At the r²SCAN+SOC level, tetragonal intermetallic SrMg2InSn(100) [I4mm, no. 107] (11.7 Å thick film) (remark: doubtful: it includes the strain energy of another functional's geometry) shows a surface energy per unit area of 0.8 J/m^2.
According to HSE06, the (110) surface of CoGa2Al6 [Immm] (13.5 Å film) (remark: doubtful: it includes the strain energy of another functional's geometry) has a surface energy per unit area of 1.0 J/m^2.
According to HSE06, cubic yttrium indium carbide Y6In2C(111) [Fm-3m, no. 225] (22.4 Å thick film) (remark: doubtful: it includes the strain energy of another functional's geometry) has a surface energy per unit area of 1.0 J/m^2.
According to HSE06, tetragonal intermetallic FeCoPt4Ni4(110) [P4mm, no. 99] (3.8 Å thick film) (remark: doubtful: it includes the strain energy of another functional's geometry) has a surface energy per unit area of 2.0 J/m^2.
At the PET-OMat-S (machine-learned potential) level, the (001) surface of AuIn [Cmcm] (8.5 Å film) shows a surface energy per unit area of 0.6 J/m^2.
At the HSE06 level, hexagonal intermetallic PdAg3(10-11) [P6_3/mmc, no. 194] (10.1 Å thick film) (remark: doubtful: it includes the strain energy of another functional's geometry) shows a surface energy per unit area of 1.0 J/m^2.
According to r²SCAN, tetragonal intermetallic Ba3CaMg2(110) [P4/mmm, no. 123] (9.0 Å thick film) has a surface energy per unit area of 0.4 J/m^2.
At the vdW-DF-cx level, tetragonal calcium indium oxide Ca4In2O(001) [I4_1/amd, no. 141] (6.8 Å thick film) (remark: doubtful: it includes the strain energy of another functional's geometry) shows a surface energy per unit area of 0.9 J/m^2.
At the BLYP level, the (101) surface of Sc8InS4 [I4/m] (10.3 Å film) (remark: doubtful: it includes the strain energy of another functional's geometry) shows a surface energy per unit area of 1.0 J/m^2.
At the PBEsol level, tetragonal intermetallic Mn2FeCo(100) [I-4m2, no. 119] (5.2 Å thick film) (remark: doubtful) shows a surface energy per unit area of 3.6 J/m^2.
According to HSE06, trigonal intermetallic Nb4W2Mo3(11-20) [P-3m1, no. 164] (4.5 Å thick film) (remark: doubtful: it includes the strain energy of another functional's geometry) has a surface energy per unit area of 3.0 J/m^2.
At the r²SCAN level, tetragonal GaAl4As3Sb2(100) [I-4m2, no. 119] (6.2 Å thick film) shows a surface energy per unit area of 0.8 J/m^2.
According to PBEsol, trigonal Ba2CdZnO2S2(11-20) [P3m1, no. 156] (4.1 Å thick film) has a surface energy per unit area of 0.5 J/m^2.
According to MACE-MPA-0 (machine-learned potential), orthorhombic intermetallic HfCo6Zn5(010) [Cmmm, no. 65] (12.2 Å thick film) has a surface energy per unit area of 1.6 J/m^2.
At the PBEsol level, the (110) surface of YIrGe [Pnma] (5.4 Å film) shows a surface energy per unit area of 1.9 J/m^2.
At the optB88-vdW level, monoclinic intermetallic Ag2Cu3In(010) [Cm, no. 8] (6.1 Å thick film) (remark: doubtful: it includes the strain energy of another functional's geometry) shows a surface energy per unit area of 1.2 J/m^2.
According to PBEsol, tetragonal intermetallic Fe5Co4Pd(101) [P4/m, no. 83] (10.4 Å thick film) has a surface energy per unit area of 2.6 J/m^2.
At the SevenNet-0 (machine-learned potential) level, hexagonal intermetallic Fe2Mo(10-10) [P6_3/mmc, no. 194] (12.0 Å thick film) shows a surface energy per unit area of 2.3 J/m^2.
At the PBEsol level, cubic indium nickel germanide InNiGe(110) [F-43m, no. 216] (4.2 Å thick film) shows a surface energy per unit area of 1.0 J/m^2.
According to BEEF-vdW, tetragonal intermetallic Zr2Ta2Rh(110) [I4/mmm, no. 139] (7.0 Å thick film) (remark: doubtful: it includes the strain energy of another functional's geometry) has a surface energy per unit area of 2.1 J/m^2.
According to PET-OMat-S (machine-learned potential), orthorhombic ruthenium antimonide RuSb(010) [Pnma, no. 62] (3.8 Å thick film) has a surface energy per unit area of 0.8 J/m^2.
According to LDA, the (110) surface of Sn3AsTe2 [I4/mmm] (12.1 Å film) has a surface energy per unit area of 0.3 J/m^2.
According to r²SCAN, rock-salt scandium arsenide(001) [Fm-3m, no. 225] (10.8 Å thick film) has a surface energy per unit area of 0.7 J/m^2.
At the PBEsol level, the (100) surface of La2Zn2In [P4/mbm] (7.2 Å film) shows a surface energy per unit area of 1.0 J/m^2.